DFT results

r²SCAN+rVV10 predicts that the reaction O-GeH3* + NH3 → O-GeH2(NH2)* + H2 (co-reactant's ligand exchange; following O-H* + Ge2H6 → O-GeH3* + GeH4; the grafted Ge is bonded to one O of the surface; GeH3 = germyl) on α-cristobalite SiO2(101) with 4.9 single silanols per nm² (1.63 nm² cell) has a length of the new Ge-N bond in the product of 1.85 Å and a length of the new H-O bond in the product of 1.00 Å. DFT-r2SCAN predicts that F_i defect in amorphous In-Ga-Zn oxide, cation ratio In:Ga:Zn = 1:1:2 (charge -1, as a fluoride ion, with F bonded to In at 2.14 Å, In at 2.22 Å, In at 2.36 Å, Zn at 2.42 Å) (remark: a learned potential made the glass) has a highest harmonic wavenumber of the defect's atoms, with the host held of 404 cm-1 and a Bader charge of that F of -0.80 e. LAK with a full core hole on r²SCAN geometries gives an O atom (of a hydroxyl; neighbours Zn at 1.93 Å (which has 4 O), Zn at 1.94 Å (4 O); H at 0.983 Å; 0.98 Å from the defect) at interstitial H (charge +1; as a hydroxyl; nearest metals Zn at 2.4 Å, Ga at 2.5 Å, Zn at 2.5 Å, In at 2.9 Å and In at 3.1 Å) in amorphous In-Ga-Zn oxide (In:Ga:Zn = 3:2:1) (1 eV broadening, energy scale calibrated to ZnO's measured peak) (remark: not checked against measurements; a learned potential made the glass) a peak cross-section of the O K-edge absorption (1st of 3 peaks) of 1.26 Mb, a peak cross-section of the O K-edge absorption (2nd of 3 peaks) of 0.74 Mb and a peak cross-section of the O K-edge absorption (3rd of 3 peaks) of 0.50 Mb. DD-PBE0 on HSE06 geometries predicts that Y on Al's site next to Zn on Al's site in α-Al2O3 [R-3c] (charge 0, spin 1/2, about C1 symmetry, nucleus: O with 4 Al at 1.86 to 2.00 Å, 2.48 Å from the atom with the most spin) has an isotropic ¹⁷O hyperfine coupling a of -13.7 MHz, an axial ¹⁷O hyperfine coupling b (A∥ = a + 2b) of -12.9 MHz and a net spin on the atom (in its Voronoi cell) of 0.070 electrons. PBEsol on HSE06 geometries predicts that Y on Zr's site in HfZrO4 [Pc] (polar orthorhombic phase, Hf and Zr in alternate (001) planes, charge +1, spin 1, about C1 symmetry, nucleus: O with 2 Hf at 2.08 to 2.13 Å, 1 Zr at 2.20 Å and 1 Y at 3.04 Å, 4.61 Å from the atom with the most spin) (remark: a lower, rearranged state exists) has an isotropic ¹⁷O hyperfine coupling a of -2.81 MHz, an axial ¹⁷O hyperfine coupling b (A∥ = a + 2b) of -5.79 MHz, a quadrupole coupling eQVzz/h of ¹⁷O of 0.74 MHz and a net spin on the atom (in its Voronoi cell) of 0.074 electrons. HSE06 + one-dimensional multiphonon theory predicts that the point defect Y_Ge in argutite (GeO2) (total magnetic moment 1 μB for q = 0 and 0 μB for q = -1) (remark: from an extrapolated curve; near or past the s-wave limit, so it only shows fast capture; such values missed their lab check badly, and real capture can be far faster) has a direct multiphonon capture cross-section at 300 K (hole capture at charge -1) of 5.3e-14 cm², a direct multiphonon capture cross-section at 150 K (hole capture at charge -1) of 2.6e-14 cm², a direct multiphonon capture cross-section at 450 K (hole capture at charge -1) of 7.8e-14 cm², a direct multiphonon capture coefficient at 300 K (hole capture at charge -1) of 5.4e-07 cm³/s and an activation energy of the capture cross-section near 300 K (hole capture at charge -1) of 0.03 eV. DD-PBE0 on r²SCAN geometries predicts that a single Ag interstitial in bond-switching amorphous SiO2 of ordinary density (average of the lowest-energy sites of the cells) (remark: not checked against measurements; the glass is a bond-switching model) has a transition level above valence band (+2/+1) of 0.35 eV, a transition level above valence band (+1/0) of 7.01 eV and a transition level above valence band (0/-1) of 8.00 eV. PBEsol on r²SCAN geometries gives a single Co impurity in phosphosilicate glass at 1 P : 8 Si (charge state +2, EF at midgap, averaged over the lowest-energy site of each cell) (remark: not checked against measurements; the glass is a bond-switching model) a solution energy (against bulk Co) of 4.06 eV and a solution energy (against a free Co atom) of -1.76 eV.